According to a fit to the RPA's screening (on r2SCAN's bands), double perovskite Sr2AlTaO6 (Fm-3m) has a screening parameter μ of 1.47 Å⁻¹.
At the a fit to the RPA's screening (on r2SCAN's bands) level, hexagonal Al2GaN3 (No. 169) shows a screening parameter μ of 1.39 Å⁻¹.
At the a fit to the RPA's screening (on r2SCAN's bands) level, triclinic magnesium pyrosulfate (No. 1) shows a screening parameter μ of 1.39 Å⁻¹.
At the a fit to the RPA's screening (on r2SCAN's bands) level, monoclinic AlInMgSiO6 (No. 4) shows a screening parameter μ of 1.50 Å⁻¹.
At the a fit to the RPA's screening (on r2SCAN's bands) level, ThGeO4 (I41/amd) shows a screening parameter μ of 1.38 Å⁻¹.
At the a fit to the RPA's screening (on r2SCAN's bands) level, triclinic LiGeSeS (No. 2) shows a screening parameter μ of 1.17 Å⁻¹.
According to a fit to the RPA's screening (on r2SCAN's bands), monoclinic arsenic pentoxide (No. 15) has a screening parameter μ of 1.40 Å⁻¹.
According to a fit to the RPA's screening (on r2SCAN's bands), cubic perovskite CsCdBr3 (Pm-3m) has a screening parameter μ of 1.19 Å⁻¹.